DFT results

## PbBi3 (P-3m1), no spin
r2SCAN+rVV10 results
volume: 33.7 Å³ per atom